Calculations on a W atom (in C8H18N2W; bonded to 2 N, and to 2 O of the surface) of the adsorbed product of the step O-H* + O-W(NtBu)2(NMe2)* → (O)2W(NtBu)2* + HNMe2 (earlier: W(NtBu)2(NMe2)2 binds at O-H and loses NMe2 as HNMe2) on non-crystalline InGaZnO4 carrying 6.9 OH per nm² of surface (at a coverage of 0.86/nm²) with r2SCAN ΔSCF on r2SCAN+rVV10 geometries (remark: its lab check passed, but had no case like this; one small patch, and a learned potential made the glass; the surface is metastable, as it has a lower form; its calibration, in a metal, may not carry over; the product may have lower forms; less sure for a transition metal in a compound) yield an EB(W 4f7/2) (adsorbate-free surface E_vac = 0, calibrated to one experimental line) of 38.62 eV.

Calculations on a W atom (in Cl4W; bonded to 4 Cl, and to 4 Ta of the surface) of the adsorbed product of the step WCl5 → WCl4* + Cl* on Ta(110) (clean surface) (at a coverage of 0.81/nm²) with RPBE ΔSCF on r2SCAN+rVV10 geometries (remark: its lab check passed, but had no case like this; its calibration, in a metal, may not carry over; the product may have lower forms; less sure for a transition metal in a compound) yield a binding energy of the W 4f7/2 photoemission line (zero at the Fermi level, calibrated using one measured line) of 31.12 eV.

Calculations on a W atom (in F5W; bonded to 5 F, and to O of the surface) of the adsorbed product of the step O-H* + WF6 → O-WF5* + HF on non-crystalline Al2O3 carrying 7.2 OH per nm² of surface (at a coverage of 0.90/nm²) with PBEsol ΔSCF on r2SCAN+rVV10 geometries (remark: its lab check passed, but had no case like this; one small patch, and a learned potential made the glass; the surface is metastable, as it has a lower form; its calibration, in a metal, may not carry over; the product may have lower forms; less sure, as electrons probably drifted into a level that the hole pulls down; functionals disagree widely; less sure for a transition metal in a compound) yield an EB(W 4f7/2) (adsorbate-free surface E_vac = 0, calibrated to one experimental line) of 42.05 eV.

With r2SCAN ΔSCF, we obtain for a W atom (bonded to 1 N at 1.93 Å, 1 O at 2.03 Å and 6 W at 2.57 to 3.47 Å; bonded to the added N; in the electrode's outer plane that the polarization points towards) at N on O's site (in the electrode's outer plane that the polarization points towards) in a stack of orthorhombic-phase Hf0.5Zr0.5O2 layer contacted on both sides by W(001), with oxygen added at 6.0 atoms nm⁻² (remark: atoms' shifts narrowly missed their lab check; one small model of the interface; the stack has a lower, rebuilt form; includes a wider rearrangement of the stack; atoms move off their sites) a W 4f7/2 CEBE (zero at EF, scale calibrated to one measured line) of 31.36 eV and a W 4f binding energy shift with respect to the average peak position within the electrode without the defect of 0.37 eV.